First-principles data

KBaInMoO6 (space group F-43m), wavelength: 248 by HSE06 with independent particles, at long wavelengths -> HSE06 independent-particle refractive index in the long-wavelength limit 2.14, static birefringence Δn (HSE06, IPA) 0.000
W3O5NH (space group P31m) by r²SCAN+U -> magnetic moment 0.00 μB per atom
rhombohedral Ta2PbO6 (space group #166) by r²SCAN -> mass per unit volume 9.06 g/cm³, decomposition energy (negative if stable) -2 meV atom⁻¹, E_coh 6.74 eV per atom
triclinic Sn3Ga6Be2B2O20 (space group #2) by HSE06 -> calculated E_gap 4.38 eV
calcite-type GaBO3, temperature: 300 by r²SCAN -> c-axis lattice thermal conductivity at room temperature from the Boltzmann transport equation with r2SCAN 17.52 W m⁻¹ K⁻¹
Mg2CuAl3 (space group P63/mmc) by GGA-PBEsol -> B0 75 GPa
orthorhombic GaZn2O2N (space group #36), temperature: 300 by r²SCAN -> phonon thermal conductivity κph in the direction where it is highest, from the Boltzmann equation with r2SCAN at room temperature 40.92 W m⁻¹ K⁻¹, isotope-pure κph at room temperature, averaged over directions (BTE, r2SCAN) 37.40 W m⁻¹ K⁻¹, Γ_4ph/Γ_total of heat-carrying phonons at room temperature (r2SCAN, BTE) 8.3 %, κ-weighted median phonon MFP (r2SCAN, BTE, 300 K) 156.0 nm, aa component of the lattice thermal conductivity tensor at room temperature (BTE with r2SCAN force constants) 40.92 W m⁻¹ K⁻¹, r2SCAN lattice thermal conductivity κL in the b direction at room temperature from the phonon Boltzmann equation 24.88 W m⁻¹ K⁻¹
cubic CdBiBa2O6 (space group #225) by r²SCAN -> rms group velocity of electrons at the Fermi energy 3.78 10⁵ m/s, ωp,a 2.76 eV, plasma frequency ωp along b 2.76 eV, Drude plasma frequency for E ∥ c 2.76 eV
rhombohedral TiAlO3 (space group #155) by r²SCAN -> average volume per atom 9.5 Å³ per atom
orthorhombic Li6BP3O8 (space group #44) by HSE06 -> calculated E_gap 1.25 eV
triclinic MoVNaO6 (space group #1) by r²SCAN+rVV10 -> calculated smallest direct gap 2.23 eV
tetragonal AlZn2AgO4 (space group #121) by Boltzmann equation in r²SCAN -> relative coherence contribution to the lattice thermal conductivity at room temperature (BTE, r2SCAN) 5.23 %, κL,max/κL,min (r2SCAN, 300 K) 1.2, lattice thermal conductivity along the least conductive direction at room temperature (r2SCAN) 3.70 W m⁻¹ K⁻¹, r2SCAN average phonon linewidth-to-frequency ratio at room temperature 2.4 %, directionally averaged lattice thermal conductivity κL at room temperature from the r2SCAN phonon BTE 4.23 W m⁻¹ K⁻¹